DFT results

monoclinic zirconium dioxide in P21/c, Al_Zr–Si_Zr, charge state -1
functional: DFT (r2SCAN)
remark: such values missed their lab check
initial-state ΔEB(O 1s), defective minus perfect crystal, for a single atom 2.9 Å from the defect centre (lower signed value of 2 site types there): -0.38 eV
initial-state chemical shift of the oxygen 1s binding energy, referenced to the perfect lattice, for the atom with the higher value of 2 distinct kinds lying 2.9 Å from the centre of the defect: 0.15 eV
initial-state O 1s core-level binding energy shift relative to the pristine crystal for an atom 3.4 Å from the defect center: -0.68 eV
initial-state O 1s core-level binding energy shift relative to the pristine crystal for an atom 3.5 Å from the defect center: -0.25 eV
initial-state O 1s core-level binding energy shift relative to the pristine crystal for an atom 3.9 Å from the defect center: -0.83 eV
initial-state O 1s core-level binding energy shift relative to the pristine crystal for an atom 4.5 Å from the defect center: -0.80 eV

α-Al2O3 in R-3c, Cl on O's site next to La on Al's site, charge +1
functional: DFT (r2SCAN)
remark: such values missed their lab check
initial-state O 1s core-level binding energy shift relative to the pristine crystal for an atom 3.7 Å from the defect center: 0.52 eV
initial-state O 1s core-level binding energy shift relative to the pristine crystal for an atom 3.8 Å from the defect center: 0.68 eV
initial-state O 1s core-level binding energy shift relative to the pristine crystal for an atom 3.9 Å from the defect center: 0.66 eV
initial-state O 1s core-level binding energy shift relative to the pristine crystal for an atom 4.0 Å from the defect center: 0.40 eV
initial-state O 1s core-level binding energy shift relative to the pristine crystal for an atom 4.9 Å from the defect center: 0.55 eV
initial-state O 1s core-level binding energy shift relative to the pristine crystal for an atom 5.4 Å from the defect center: 0.53 eV

monoclinic hafnia in P21/c, Ba_Hf–Sn_Hf, charge state -2
functional: DFT (r2SCAN)
remark: such values missed their lab check
initial-state O 1s core-level binding energy shift relative to the pristine crystal for an atom 1.1 Å from the defect center: -0.81 eV
initial-state O 1s core-level binding energy shift relative to the pristine crystal for an atom 2.1 Å from the defect center: -0.11 eV
initial-state O 1s core-level binding energy shift relative to the pristine crystal for an atom 2.2 Å from the defect center: -0.01 eV
initial-state O 1s core-level binding energy shift relative to the pristine crystal for an atom 2.8 Å from the defect center: -0.77 eV
initial-state O 1s core-level binding energy shift relative to the pristine crystal for an atom 3.1 Å from the defect center: -0.24 eV
initial-state O 1s core-level binding energy shift relative to the pristine crystal for an atom 3.3 Å from the defect center: -0.68 eV